Calculated properties

DFT-r2SCAN gives the 10H-ZnS(10-10) surface (terminated by Zn$_{3}$S$_{3}$ over Zn$_{4}$S$_{4}$, from the bulk band edges) an ionization energy of 6.50 eV. Measurements on ZnS (phase not stated) find an ionisation energy of 7.5 eV.
DFT-r2SCAN gives the (001) surface of usovite (Ba$_{2}$CaMgAl$_{2}$F$_{14}$) (terminated by F over F and BaAlF, from the bulk band edges) an ionization energy of 9.07 eV.
DFT-r2SCAN gives the tetragonal AgCuAl$_{2}$Se$_{4}$(103) surface [I-42m, tetragonal] (terminated by a half-occupied layer of Ag over Se, from the bulk band edges) an ionization energy of 5.16 eV.
r²SCAN+rVV10 predicts that the luzonite-type In$_{0.75}$Ga$_{0.25}$As(210) surface [P-43m, cubic] (terminated by a half-occupied layer of InGa over As, from the bulk band edges) has an ionization energy of 4.89 eV.
DFT-HSE06 gives the triclinic C$_{18}$H$_{12}$F$_{4}$MnN$_{2}$O$_{6}$(1-10) surface [P-1, triclinic] (terminated by H (out of CH) over N, C (out of CF), H, C, C, H, C (out of CO$_{2}$), C, a half-occupied layer of H and 2 H, from the bulk band edges) an ionization energy of 6.34 eV.
DFT-HSE06 predicts that cubic Ba2MgUO6(111) surface [#225] (a half-occupied layer of Mg termination above BaO3, from the bulk band edges) has an ionization energy of 5.28 eV.
r²SCAN+U gives the rhombohedral La$_{2}$CoMnO$_{6}$(10-14) surface (terminated by O over O and La$_{2}$CoMnO$_{2}$, from the bulk band edges) an ionization energy of 5.68 eV.
DFT-r2SCAN gives the (110) surface of Ca2Zr3O8 [C2/m] (ending in O over O and Ca, from the bulk band edges) an ionization energy of 6.58 eV.
DFT-HSE06 predicts that the PbCl2-type BaBrCl(100) surface [Pnma, orthorhombic] (terminated by Cl over Br, from the bulk band edges) has an ionization energy of 8.50 eV.
DFT-HSE06 gives the (210) surface of Pb3SnTe4 [Pm-3m] (ending in PbSnTe2 over Pb2Te2, from the bulk band edges) an ionization energy of 4.09 eV.
DFT-r2SCAN predicts that the tetragonal Mg$_{2}$TiO$_{4}$(100) surface [P4$_{1}$22, tetragonal] (terminated by 2 O over 2 Ti, from the bulk band edges) has an ionization energy of 7.38 eV.
DFT-HSE06 predicts that the hexagonal BN(0001) surface [P6$_{3}$/mmc, hexagonal] (terminated by BN over BN, from the bulk band edges) has an ionization energy of 6.19 eV.
DFT-HSE06 gives the monoclinic MgGa$_{2}$V$_{3}$O$_{8}$(001) surface [C2/m, monoclinic] (terminated by a half-occupied layer of Mg over Ga, from the bulk band edges) an ionization energy of 4.44 eV.
DFT-HSE06 gives the monoclinic Mg$_{2}$CdTe$_{3}$(101) surface [Cc, monoclinic] (terminated by Mg$_{2}$CdTe$_{3}$ over Mg$_{2}$CdTe$_{3}$, from the bulk band edges) an ionization energy of 6.17 eV.
DFT-HSE06 predicts that the orthorhombic MgHf$_{2}$O$_{5}$(100) surface [Cmcm, orthorhombic] (terminated by MgHf$_{2}$O$_{5}$ over MgHf$_{2}$O$_{5}$, from the bulk band edges) has an ionization energy of 7.23 eV.
DFT-HSE06 predicts that the rhombohedral KYO$_{2}$(10-14) surface [R-3m, rhombohedral] (terminated by O over KY, from the bulk band edges) has an ionization energy of 4.99 eV.